Relaxed structures from a DFT study of these cases:
- (cyclopentadienyl)tris(dimethylamido)hafnium adsorbed on hydroxylated rutile SnO2(110), with 4.7 terminal OH and 4.7 bridging OH per nm²
- the reaction O-H* + HfCp(NMe2)3 → O-Hf(C5H5)(NMe2)2* + HNMe2 (HfCp(NMe2)3 = (cyclopentadienyl)tris(dimethylamido)hafnium) on hydroxylated rutile SnO2(110), with 4.7 terminal OH and 4.7 bridging OH per nm²
- the reaction O-H* + HfCp(NMe2)3 → O-Hf(NMe2)3* + CpH (with further changes of bonds; HfCp(NMe2)3 = (cyclopentadienyl)tris(dimethylamido)hafnium) on hydroxylated rutile SnO2(110), with 4.7 terminal OH and 4.7 bridging OH per nm²

They can include metastable forms and reference structures, such as a clean host or a free molecule. Learned potentials proposed many of the starting structures, and made any amorphous part.

A slab (C11H47HfN3O108Sn48), relaxed in r2SCAN+rVV10 with the first 90 atoms held:
218
Lattice="11.7086 0 0 4.0184 10.9974 0 0 0 37.5" pbc="T T F"
H 0.828 0.143 6.003
H 3.453 1.976 6.006
H 6.062 3.806 6
H 8.692 5.643 6.003
H 11.317 7.475 6.007
H 13.927 9.304 6.001
O 2.922 1.295 6.444
O 5.537 3.125 6.444
O 8.164 4.962 6.444
O 10.786 6.794 6.445
O 13.402 8.622 6.445
O 4.319 10.459 6.444
H 6.565 1.755 6.693
H 9.187 3.588 6.692
H 11.807 5.422 6.694
H 2.718 7.256 6.695
H 5.341 9.089 6.694
H 7.963 10.921 6.693
O 7.095 1.01 7.107
O 9.716 2.843 7.107
O 12.337 4.676 7.109
O 3.249 6.51 7.108
O 5.871 8.343 7.108
O 8.492 10.176 7.108
O 9.669 0.12 8.24
O 12.29 1.953 8.241
O 3.202 3.786 8.242
O 5.824 5.618 8.24
O 8.445 7.452 8.241
O 11.066 9.284 8.242
Sn 2.659 1.777 8.392
Sn 5.279 3.61 8.392
Sn 7.901 5.443 8.391
Sn 10.522 7.275 8.392
Sn 13.143 9.109 8.392
Sn 4.056 10.942 8.392
Sn 8.5 1.793 8.464
Sn 11.122 3.626 8.466
Sn 2.034 5.459 8.466
Sn 4.655 7.292 8.465
Sn 7.277 9.125 8.466
Sn 9.898 10.958 8.466
O 4.719 1.633 8.638
O 7.339 3.466 8.635
O 9.961 5.299 8.638
O 12.582 7.132 8.638
O 3.494 8.965 8.635
O 6.116 10.798 8.637
O 7.262 0.776 9.745
O 9.883 2.609 9.745
O 12.504 4.442 9.746
O 3.417 6.274 9.746
O 6.038 8.107 9.745
O 8.659 9.94 9.746
O 11.658 0.071 10.449
O 5.192 3.738 10.449
O 7.813 5.57 10.449
O 2.571 1.904 10.45
O 10.434 7.403 10.45
O 13.056 9.236 10.45
Sn 1.314 0.911 11.747
O 5.114 1.058 11.712
Sn 3.936 2.744 11.747
O 7.735 2.891 11.712
Sn 6.556 4.577 11.747
O 10.356 4.724 11.713
Sn 9.178 6.41 11.747
O 12.977 6.557 11.713
Sn 11.799 8.243 11.747
O 3.89 8.39 11.713
Sn 14.42 10.076 11.748
O 6.511 10.223 11.714
Sn 7.173 0.904 11.802
Sn 9.794 2.737 11.802
Sn 12.415 4.57 11.802
Sn 3.328 6.403 11.802
Sn 5.949 8.236 11.802
Sn 8.57 10.069 11.802
O 9.226 0.759 11.857
O 11.847 2.592 11.857
O 2.76 4.425 11.858
O 5.381 6.258 11.858
O 8.002 8.091 11.858
O 10.623 9.924 11.857
O 2.657 1.782 13.054
O 5.278 3.615 13.054
O 7.899 5.448 13.054
O 10.52 7.28 13.054
O 13.141 9.114 13.054
O 4.054 10.947 13.054
O 7.121 0.977 13.848
O 9.742 2.811 13.848
O 12.365 4.644 13.847
O 8.518 10.139 13.85
O 3.28 6.477 13.851
O 5.899 8.308 13.852
O 9.642 0.166 15.042
O 12.261 1.997 15.043
O 3.176 3.832 15.046
O 5.797 5.663 15.044
O 8.416 7.495 15.047
O 11.041 9.331 15.045
Sn 11.694 0.019 15.102
Sn 2.606 1.853 15.098
Sn 5.228 3.686 15.098
Sn 7.849 5.518 15.097
Sn 10.47 7.353 15.095
Sn 13.094 9.185 15.1
Sn 5.844 0.013 15.153
O 4.666 1.7 15.192
Sn 8.465 1.845 15.153
O 7.287 3.531 15.192
Sn 11.087 3.679 15.15
O 9.908 5.365 15.195
Sn 13.709 5.514 15.155
O 12.53 7.199 15.189
Sn 4.624 7.346 15.16
O 3.444 9.031 15.195
Sn 7.238 9.176 15.163
O 6.062 10.864 15.193
O 12.453 4.511 16.447
O 7.213 0.85 16.452
O 9.831 2.683 16.453
O 3.368 6.354 16.458
O 5.984 8.179 16.469
O 8.612 10.01 16.451
O 10.381 7.484 17.148
O 11.601 0.146 17.163
O 2.514 1.983 17.154
O 5.14 3.821 17.156
O 7.755 5.645 17.156
O 13.013 9.315 17.158
O 5.062 1.125 18.247
O 12.915 6.618 18.234
O 6.462 10.288 18.246
O 7.683 2.955 18.272
O 10.306 4.784 18.267
O 3.846 8.454 18.305
Sn 1.282 0.959 18.435
Sn 3.901 2.797 18.428
Sn 6.52 4.629 18.439
Sn 9.149 6.459 18.416
Sn 11.767 8.297 18.427
Sn 7.118 0.978 18.508
Sn 9.745 2.806 18.507
Sn 12.366 4.643 18.5
Sn 3.27 6.479 18.513
Sn 5.902 8.31 18.541
Sn 8.516 10.141 18.504
Sn 14.387 10.126 18.451
O 9.195 0.803 18.677
O 11.821 2.635 18.67
O 2.732 4.467 18.653
O 5.351 6.303 18.696
O 7.983 8.128 18.672
O 10.594 9.967 18.662
O 2.693 1.746 19.791
O 5.307 3.576 19.797
O 7.946 5.399 19.79
O 10.547 7.248 19.782
O 13.164 9.071 19.797
O 4.087 10.913 19.803
H 3.246 0.997 20.18
H 5.838 2.823 20.2
H 8.481 4.641 20.186
H 11.075 6.511 20.209
H 13.685 8.306 20.199
H 4.626 10.176 20.227
O 8.292 10.673 20.443
O 6.831 1.449 20.461
O 9.476 3.296 20.459
O 12.122 5.139 20.452
O 2.891 6.911 20.45
O 5.727 8.905 20.459
H 13.983 6.246 20.8
H 6.243 0.788 20.857
H 8.944 2.614 20.894
H 11.611 4.459 20.913
H 7.721 10.063 20.941
H 5.602 8.259 21.185
H 4.867 5.991 21.572
H 8.55 6.875 21.554
H 6.594 5.847 21.909
H 1.694 0.603 22.042
H 9.707 9.209 22.138
C 5.625 6.049 22.36
H 3.963 1.171 22.525
C 8.824 7.211 22.541
H 3.552 7.748 22.64
H 4.941 10.224 22.829
C 9.433 8.447 22.853
C 1.662 0.019 22.972
N 5.606 7.356 23.01
H 5.401 5.245 23.08
N 6.987 10.471 23.304
C 3.936 0.546 23.428
C 4.247 7.637 23.48
H 4.939 0.155 23.595
H 1.291 0.69 23.762
H 8.15 5.534 23.847
C 8.61 6.507 23.753
Hf 7.101 8.507 23.869
H 3.877 6.816 24.112
H 4.218 8.547 24.084
H 3.687 1.211 24.27
C 9.577 8.518 24.259
C 9.075 7.314 24.815
H 9.997 9.341 24.818
N 6.352 8.686 25.766
H 6.085 6.604 25.879
H 9.046 7.066 25.865
H 6.497 10.76 25.998
C 6.027 7.493 26.515
C 6.266 9.871 26.586
H 5.004 7.539 26.919
H 5.256 9.993 27.007
H 6.706 7.34 27.37
H 6.963 9.835 27.439

A slab (C11H47HfN3O108Sn48), relaxed in r2SCAN+rVV10 with the first 90 atoms held:
218
Lattice="11.7086 0 0 4.0184 10.9974 0 0 0 37.5" pbc="T T F"
H 0.828 0.143 6.003
H 3.453 1.976 6.006
H 6.062 3.806 6
H 8.692 5.643 6.003
H 11.317 7.475 6.007
H 13.927 9.304 6.001
O 2.922 1.295 6.444
O 5.537 3.125 6.444
O 8.164 4.962 6.444
O 10.786 6.794 6.445
O 13.402 8.622 6.445
O 4.319 10.459 6.444
H 6.565 1.755 6.693
H 9.187 3.588 6.692
H 11.807 5.422 6.694
H 2.718 7.256 6.695
H 5.341 9.089 6.694
H 7.963 10.921 6.693
O 7.095 1.01 7.107
O 9.716 2.843 7.107
O 12.337 4.676 7.109
O 3.249 6.51 7.108
O 5.871 8.343 7.108
O 8.492 10.176 7.108
O 9.669 0.12 8.24
O 12.29 1.953 8.241
O 3.202 3.786 8.242
O 5.824 5.618 8.24
O 8.445 7.452 8.241
O 11.066 9.284 8.242
Sn 2.659 1.777 8.392
Sn 5.279 3.61 8.392
Sn 7.901 5.443 8.391
Sn 10.522 7.275 8.392
Sn 13.143 9.109 8.392
Sn 4.056 10.942 8.392
Sn 8.5 1.793 8.464
Sn 11.122 3.626 8.466
Sn 2.034 5.459 8.466
Sn 4.655 7.292 8.465
Sn 7.277 9.125 8.466
Sn 9.898 10.958 8.466
O 4.719 1.633 8.638
O 7.339 3.466 8.635
O 9.961 5.299 8.638
O 12.582 7.132 8.638
O 3.494 8.965 8.635
O 6.116 10.798 8.637
O 7.262 0.776 9.745
O 9.883 2.609 9.745
O 12.504 4.442 9.746
O 3.417 6.274 9.746
O 6.038 8.107 9.745
O 8.659 9.94 9.746
O 11.658 0.071 10.449
O 5.192 3.738 10.449
O 7.813 5.57 10.449
O 2.571 1.904 10.45
O 10.434 7.403 10.45
O 13.056 9.236 10.45
Sn 1.314 0.911 11.747
O 5.114 1.058 11.712
Sn 3.936 2.744 11.747
O 7.735 2.891 11.712
Sn 6.556 4.577 11.747
O 10.356 4.724 11.713
Sn 9.178 6.41 11.747
O 12.977 6.557 11.713
Sn 11.799 8.243 11.747
O 3.89 8.39 11.713
Sn 14.42 10.076 11.748
O 6.511 10.223 11.714
Sn 7.173 0.904 11.802
Sn 9.794 2.737 11.802
Sn 12.415 4.57 11.802
Sn 3.328 6.403 11.802
Sn 5.949 8.236 11.802
Sn 8.57 10.069 11.802
O 9.226 0.759 11.857
O 11.847 2.592 11.857
O 2.76 4.425 11.858
O 5.381 6.258 11.858
O 8.002 8.091 11.858
O 10.623 9.924 11.857
O 2.657 1.782 13.054
O 5.278 3.615 13.054
O 7.899 5.448 13.054
O 10.52 7.28 13.054
O 13.141 9.114 13.054
O 4.054 10.947 13.054
O 12.358 4.644 13.847
O 3.272 6.481 13.846
O 5.894 8.315 13.843
O 8.53 10.136 13.847
O 7.131 0.969 13.852
O 9.749 2.797 13.853
O 9.642 0.164 15.048
O 3.173 3.833 15.027
O 5.796 5.669 15.025
Sn 11.696 0.022 15.095
Sn 2.616 1.858 15.106
O 12.267 2.001 15.063
Sn 5.23 3.685 15.097
Sn 7.842 5.512 15.11
Sn 4.62 7.343 15.149
Sn 10.467 7.348 15.096
O 8.412 7.493 15.059
Sn 7.242 9.181 15.14
Sn 13.093 9.183 15.098
O 11.04 9.329 15.052
Sn 5.855 0.018 15.159
O 4.671 1.693 15.175
Sn 8.463 1.842 15.165
O 7.293 3.526 15.177
Sn 11.081 3.678 15.156
O 9.902 5.362 15.192
Sn 13.707 5.509 15.15
O 12.528 7.198 15.194
O 3.443 9.032 15.192
O 6.065 10.868 15.193
O 12.447 4.519 16.446
O 3.363 6.353 16.448
O 5.984 8.194 16.44
O 8.606 10.027 16.442
O 7.209 0.859 16.484
O 9.82 2.682 16.466
O 11.604 0.154 17.149
O 5.158 3.795 17.12
O 10.373 7.472 17.15
O 2.573 1.982 17.169
O 7.738 5.596 17.176
O 13.003 9.322 17.156
O 10.3 4.789 18.238
O 12.928 6.629 18.266
O 3.834 8.453 18.274
O 6.469 10.289 18.259
Sn 1.296 0.975 18.405
O 5.097 1.108 18.362
O 7.687 2.916 18.39
Sn 9.125 6.449 18.42
Sn 11.765 8.283 18.418
Sn 14.395 10.123 18.427
Sn 3.944 2.829 18.484
Sn 9.748 2.814 18.52
Sn 6.479 4.601 18.498
Sn 12.356 4.651 18.499
Sn 3.286 6.463 18.507
Sn 5.898 8.314 18.491
Sn 8.522 10.133 18.479
Sn 7.135 0.963 18.571
O 2.698 4.477 18.647
O 5.354 6.336 18.65
O 7.974 8.135 18.647
O 9.212 0.798 18.728
O 11.821 2.632 18.658
O 10.596 9.946 18.654
O 2.667 1.739 19.8
O 5.253 3.646 19.753
O 7.93 5.43 19.811
O 10.54 7.243 19.782
O 13.175 9.068 19.796
O 4.125 10.886 19.763
H 3.187 0.983 20.185
H 8.483 4.69 20.206
H 11.071 6.496 20.193
H 13.71 8.307 20.18
H 4.663 10.138 20.167
O 9.563 3.41 20.452
O 12.063 5.109 20.456
O 3.003 6.944 20.466
O 5.663 8.796 20.457
O 8.256 10.566 20.458
H 6.064 0.416 20.708
O 6.883 0.95 20.674
H 11.424 4.467 20.807
H 2.437 6.273 20.874
H 5.122 8.116 20.884
H 7.708 9.871 20.854
H 9.219 2.738 21.074
H 5.902 2.778 21.306
H 10.393 9.397 21.316
H 9.708 0.105 21.38
H 10.921 1.374 21.519
H 3.779 3.314 21.873
C 10.187 0.787 22.08
H 4.082 1.585 22.127
H 5.57 4.89 22.057
N 5.785 2.807 22.33
C 10.642 9.646 22.334
H 7.215 4.349 22.443
H 12.822 9.27 22.395
C 4.328 2.588 22.478
N 9.203 1.659 22.713
C 6.159 4.199 22.667
H 10.74 0.195 22.825
H 10.505 3.314 22.763
C 11.923 9.578 22.905
Hf 7.249 1.095 22.979
H 8.677 10.254 23.197
C 9.74 10.107 23.325
C 9.897 2.713 23.448
H 4.017 2.679 23.516
H 5.998 4.401 23.722
H 9.187 3.366 23.952
H 10.58 2.291 24.199
C 11.82 9.965 24.264
C 10.47 10.279 24.528
N 7.124 2.087 24.808
H 5.189 2.929 24.901
H 12.631 10 24.974
H 8.999 1.243 25.324
C 6.009 2.634 25.546
H 10.067 10.61 25.474
C 8.128 1.704 25.788
H 6.309 3.518 26.129
H 5.608 1.905 26.271
H 8.481 2.584 26.345
H 7.727 0.992 26.529

A slab (C11H47HfN3O108Sn48), relaxed in r2SCAN+rVV10 with the first 90 atoms held:
218
Lattice="11.7086 0 0 4.0184 10.9974 0 0 0 37.5" pbc="T T F"
H 0.828 0.143 6.003
H 3.453 1.976 6.006
H 6.062 3.806 6
H 8.692 5.643 6.003
H 11.317 7.475 6.007
H 13.927 9.304 6.001
O 2.922 1.295 6.444
O 5.537 3.125 6.444
O 8.164 4.962 6.444
O 10.786 6.794 6.445
O 13.402 8.622 6.445
O 4.319 10.459 6.444
H 6.565 1.755 6.693
H 9.187 3.588 6.692
H 11.807 5.422 6.694
H 2.718 7.256 6.695
H 5.341 9.089 6.694
H 7.963 10.921 6.693
O 7.095 1.01 7.107
O 9.716 2.843 7.107
O 12.337 4.676 7.109
O 3.249 6.51 7.108
O 5.871 8.343 7.108
O 8.492 10.176 7.108
O 9.669 0.12 8.24
O 12.29 1.953 8.241
O 3.202 3.786 8.242
O 5.824 5.618 8.24
O 8.445 7.452 8.241
O 11.066 9.284 8.242
Sn 2.659 1.777 8.392
Sn 5.279 3.61 8.392
Sn 7.901 5.443 8.391
Sn 10.522 7.275 8.392
Sn 13.143 9.109 8.392
Sn 4.056 10.942 8.392
Sn 8.5 1.793 8.464
Sn 11.122 3.626 8.466
Sn 2.034 5.459 8.466
Sn 4.655 7.292 8.465
Sn 7.277 9.125 8.466
Sn 9.898 10.958 8.466
O 4.719 1.633 8.638
O 7.339 3.466 8.635
O 9.961 5.299 8.638
O 12.582 7.132 8.638
O 3.494 8.965 8.635
O 6.116 10.798 8.637
O 7.262 0.776 9.745
O 9.883 2.609 9.745
O 12.504 4.442 9.746
O 3.417 6.274 9.746
O 6.038 8.107 9.745
O 8.659 9.94 9.746
O 11.658 0.071 10.449
O 5.192 3.738 10.449
O 7.813 5.57 10.449
O 2.571 1.904 10.45
O 10.434 7.403 10.45
O 13.056 9.236 10.45
Sn 1.314 0.911 11.747
O 5.114 1.058 11.712
Sn 3.936 2.744 11.747
O 7.735 2.891 11.712
Sn 6.556 4.577 11.747
O 10.356 4.724 11.713
Sn 9.178 6.41 11.747
O 12.977 6.557 11.713
Sn 11.799 8.243 11.747
O 3.89 8.39 11.713
Sn 14.42 10.076 11.748
O 6.511 10.223 11.714
Sn 7.173 0.904 11.802
Sn 9.794 2.737 11.802
Sn 12.415 4.57 11.802
Sn 3.328 6.403 11.802
Sn 5.949 8.236 11.802
Sn 8.57 10.069 11.802
O 9.226 0.759 11.857
O 11.847 2.592 11.857
O 2.76 4.425 11.858
O 5.381 6.258 11.858
O 8.002 8.091 11.858
O 10.623 9.924 11.857
O 2.657 1.782 13.054
O 5.278 3.615 13.054
O 7.899 5.448 13.054
O 10.52 7.28 13.054
O 13.141 9.114 13.054
O 4.054 10.947 13.054
O 7.121 0.976 13.849
O 9.742 2.81 13.848
O 12.365 4.643 13.848
O 3.279 6.476 13.851
O 5.9 8.307 13.851
O 8.519 10.14 13.851
O 9.641 0.164 15.045
O 12.263 1.998 15.045
O 3.176 3.831 15.046
O 5.796 5.663 15.047
O 8.418 7.496 15.047
O 11.039 9.329 15.046
Sn 11.695 0.02 15.099
Sn 2.607 1.852 15.099
Sn 5.228 3.685 15.099
Sn 7.849 5.519 15.097
Sn 10.471 7.351 15.097
Sn 13.092 9.184 15.099
Sn 5.844 0.012 15.155
O 4.666 1.699 15.196
Sn 8.465 1.845 15.152
O 7.287 3.531 15.195
Sn 11.087 3.679 15.153
O 9.909 5.365 15.193
Sn 13.709 5.512 15.152
O 12.53 7.197 15.194
Sn 4.623 7.346 15.158
O 3.443 9.03 15.194
Sn 7.241 9.177 15.16
O 6.063 10.864 15.193
O 9.831 2.681 16.45
O 7.21 0.85 16.455
O 12.456 4.516 16.452
O 3.366 6.347 16.457
O 5.986 8.179 16.462
O 8.61 10.013 16.457
O 11.605 0.148 17.156
O 2.518 1.983 17.158
O 5.136 3.816 17.161
O 7.758 5.648 17.153
O 10.383 7.481 17.156
O 13.005 9.309 17.157
O 5.063 1.122 18.272
O 7.685 2.951 18.271
O 10.304 4.784 18.256
O 12.923 6.616 18.277
O 3.842 8.452 18.27
O 6.46 10.287 18.256
Sn 1.281 0.96 18.438
Sn 3.9 2.792 18.437
Sn 6.526 4.627 18.43
Sn 9.145 6.46 18.428
Sn 11.765 8.293 18.436
Sn 14.389 10.127 18.435
Sn 7.123 0.974 18.51
Sn 9.746 2.807 18.501
Sn 12.364 4.64 18.505
Sn 3.28 6.474 18.51
Sn 5.894 8.313 18.526
Sn 8.517 10.14 18.512
O 9.199 0.801 18.668
O 11.821 2.634 18.659
O 2.733 4.467 18.684
O 5.359 6.301 18.688
O 7.972 8.128 18.676
O 10.596 9.965 18.671
O 2.687 1.747 19.798
O 5.316 3.574 19.8
O 7.948 5.387 19.781
O 10.545 7.243 19.796
O 13.176 9.071 19.792
O 4.079 10.916 19.795
H 3.219 1.002 20.211
H 5.848 2.821 20.203
H 8.481 4.639 20.189
H 11.07 6.492 20.205
H 13.719 8.319 20.19
H 4.617 10.168 20.21
O 6.861 1.459 20.463
O 9.499 3.291 20.458
O 12.051 5.093 20.461
O 3.012 6.97 20.451
O 5.655 8.881 20.458
O 8.248 10.615 20.462
H 11.465 4.419 20.84
H 6.328 0.779 20.9
H 8.98 2.606 20.902
H 2.453 6.323 20.904
H 7.661 9.954 20.862
H 5.27 8.217 21.057
H 7.074 7.014 21.577
H 4.094 4.422 21.727
H 5.964 5.658 21.758
H 14.238 9.644 22.04
H 12.298 8.078 22.083
C 6.517 6.417 22.308
H 13.272 4.971 22.39
C 3.707 4.503 22.733
H 6.792 9.003 22.838
H 7.273 5.912 22.934
C 2.372 4.798 23.086
N 5.63 7.252 23.102
C 12.571 7.863 23.129
C 14.441 9.345 23.079
H 3.81 9.448 23.242
H 12.223 6.859 23.369
N 13.991 7.99 23.352
C 6.394 8.369 23.642
H 12.005 8.575 23.748
H 13.938 10.075 23.731
C 4.448 4.332 23.929
Hf 3.788 6.751 23.944
H 5.503 4.105 23.992
H 7.256 8.015 24.229
H 5.782 8.989 24.298
C 2.284 4.815 24.498
C 3.567 4.518 25.021
H 13.105 5.025 25.077
N 4.098 7.557 25.793
H 5.875 6.446 25.978
H 14.106 8.762 25.962
H 3.827 4.461 26.067
C 5.227 7.097 26.574
C 3.239 8.424 26.566
H 5.843 7.939 26.922
H 3.786 9.31 26.926
H 4.911 6.535 27.467
H 14.547 7.915 27.457

A slab (C11H47HfN3O108Sn48), relaxed in r2SCAN+rVV10 with the first 90 atoms held:
218
Lattice="11.7086 0 0 4.0184 10.9974 0 0 0 37.5" pbc="T T F"
H 0.828 0.143 6.003
H 3.453 1.976 6.006
H 6.062 3.806 6
H 8.692 5.643 6.003
H 11.317 7.475 6.007
H 13.927 9.304 6.001
O 2.922 1.295 6.444
O 5.537 3.125 6.444
O 8.164 4.962 6.444
O 10.786 6.794 6.445
O 13.402 8.622 6.445
O 4.319 10.459 6.444
H 6.565 1.755 6.693
H 9.187 3.588 6.692
H 11.807 5.422 6.694
H 2.718 7.256 6.695
H 5.341 9.089 6.694
H 7.963 10.921 6.693
O 7.095 1.01 7.107
O 9.716 2.843 7.107
O 12.337 4.676 7.109
O 3.249 6.51 7.108
O 5.871 8.343 7.108
O 8.492 10.176 7.108
O 9.669 0.12 8.24
O 12.29 1.953 8.241
O 3.202 3.786 8.242
O 5.824 5.618 8.24
O 8.445 7.452 8.241
O 11.066 9.284 8.242
Sn 2.659 1.777 8.392
Sn 5.279 3.61 8.392
Sn 7.901 5.443 8.391
Sn 10.522 7.275 8.392
Sn 13.143 9.109 8.392
Sn 4.056 10.942 8.392
Sn 8.5 1.793 8.464
Sn 11.122 3.626 8.466
Sn 2.034 5.459 8.466
Sn 4.655 7.292 8.465
Sn 7.277 9.125 8.466
Sn 9.898 10.958 8.466
O 4.719 1.633 8.638
O 7.339 3.466 8.635
O 9.961 5.299 8.638
O 12.582 7.132 8.638
O 3.494 8.965 8.635
O 6.116 10.798 8.637
O 7.262 0.776 9.745
O 9.883 2.609 9.745
O 12.504 4.442 9.746
O 3.417 6.274 9.746
O 6.038 8.107 9.745
O 8.659 9.94 9.746
O 11.658 0.071 10.449
O 5.192 3.738 10.449
O 7.813 5.57 10.449
O 2.571 1.904 10.45
O 10.434 7.403 10.45
O 13.056 9.236 10.45
Sn 1.314 0.911 11.747
O 5.114 1.058 11.712
Sn 3.936 2.744 11.747
O 7.735 2.891 11.712
Sn 6.556 4.577 11.747
O 10.356 4.724 11.713
Sn 9.178 6.41 11.747
O 12.977 6.557 11.713
Sn 11.799 8.243 11.747
O 3.89 8.39 11.713
Sn 14.42 10.076 11.748
O 6.511 10.223 11.714
Sn 7.173 0.904 11.802
Sn 9.794 2.737 11.802
Sn 12.415 4.57 11.802
Sn 3.328 6.403 11.802
Sn 5.949 8.236 11.802
Sn 8.57 10.069 11.802
O 9.226 0.759 11.857
O 11.847 2.592 11.857
O 2.76 4.425 11.858
O 5.381 6.258 11.858
O 8.002 8.091 11.858
O 10.623 9.924 11.857
O 2.657 1.782 13.054
O 5.278 3.615 13.054
O 7.899 5.448 13.054
O 10.52 7.28 13.054
O 13.141 9.114 13.054
O 4.054 10.947 13.054
O 9.741 2.81 13.848
O 12.363 4.643 13.848
O 3.278 6.477 13.848
O 7.12 0.975 13.851
O 5.9 8.31 13.851
O 8.521 10.141 13.851
O 9.642 0.165 15.046
O 12.262 1.998 15.044
O 3.175 3.832 15.044
O 5.797 5.665 15.046
O 8.417 7.496 15.047
O 11.039 9.33 15.047
Sn 11.695 0.02 15.099
Sn 2.607 1.853 15.099
Sn 5.228 3.686 15.1
Sn 7.849 5.519 15.099
Sn 10.47 7.352 15.097
Sn 13.092 9.185 15.098
Sn 5.842 0.013 15.162
O 4.666 1.7 15.193
Sn 8.465 1.845 15.154
O 7.287 3.533 15.196
Sn 11.085 3.678 15.152
O 9.907 5.365 15.196
Sn 13.708 5.513 15.152
O 12.53 7.198 15.193
Sn 4.622 7.346 15.153
O 3.442 9.031 15.195
Sn 7.244 9.179 15.159
O 6.063 10.864 15.195
O 12.452 4.515 16.449
O 7.214 0.849 16.457
O 9.831 2.683 16.454
O 3.368 6.35 16.451
O 5.987 8.181 16.458
O 8.607 10.012 16.463
O 11.607 0.147 17.157
O 2.516 1.983 17.155
O 5.138 3.819 17.157
O 7.757 5.651 17.161
O 10.379 7.482 17.153
O 13.003 9.316 17.156
O 5.061 1.125 18.246
O 7.684 2.957 18.271
O 10.305 4.786 18.27
O 12.925 6.619 18.256
O 3.835 8.45 18.274
O 6.463 10.287 18.274
Sn 1.283 0.965 18.435
Sn 3.901 2.795 18.436
Sn 6.521 4.628 18.437
Sn 9.146 6.461 18.432
Sn 11.765 8.294 18.428
Sn 14.386 10.128 18.435
Sn 7.118 0.978 18.511
Sn 9.743 2.809 18.51
Sn 12.366 4.641 18.501
Sn 3.276 6.475 18.504
Sn 5.9 8.31 18.511
Sn 8.515 10.148 18.529
O 9.197 0.803 18.672
O 11.818 2.636 18.668
O 2.732 4.47 18.658
O 5.353 6.301 18.682
O 7.98 8.137 18.691
O 10.592 9.963 18.676
O 2.681 1.754 19.794
O 5.308 3.58 19.797
O 7.934 5.411 19.802
O 10.57 7.219 19.781
O 13.166 9.078 19.796
O 4.088 10.904 19.791
H 3.223 1.006 20.208
H 5.841 2.832 20.206
H 8.466 4.658 20.205
H 11.104 6.47 20.187
H 13.691 8.327 20.205
H 4.63 10.152 20.19
O 6.835 1.451 20.459
O 9.481 3.295 20.462
O 12.118 5.126 20.457
O 2.968 6.93 20.46
O 5.622 8.795 20.452
O 8.285 10.74 20.455
H 6.222 0.801 20.839
H 2.385 6.255 20.842
H 8.951 2.616 20.903
H 11.594 4.442 20.899
H 5.05 8.147 20.888
H 7.943 10.088 21.098
H 9.734 8.856 21.562
H 8.559 7.552 21.722
H 6.683 6.291 21.765
H 1.128 0.569 21.972
H 14.887 10.027 22.084
C 9.129 8.293 22.282
H 4.162 6.889 22.427
C 6.305 6.414 22.77
H 9.537 10.843 22.779
H 9.841 7.76 22.935
C 1.344 0.284 23.012
N 8.256 9.178 23.036
C 4.976 6.734 23.122
C 15.184 9.818 23.123
H 2.426 0.374 23.153
N 4.902 9.935 23.312
H 14.835 8.819 23.382
C 9.054 10.269 23.581
H 0.863 1.03 23.662
H 14.64 10.54 23.751
Hf 6.411 8.708 23.908
H 8.107 6.05 24.031
C 7.054 6.282 23.965
H 9.858 9.891 24.232
H 8.445 10.952 24.174
C 4.899 6.806 24.533
C 6.183 6.517 25.057
H 4.02 7.048 25.113
N 6.745 9.562 25.732
H 8.499 8.418 25.943
H 5.064 10.796 25.88
H 6.452 6.498 26.102
C 7.869 9.103 26.52
C 5.907 10.465 26.486
H 2.451 0.355 26.813
H 8.506 9.942 26.837
H 7.546 8.575 27.432
H 5.508 9.988 27.395
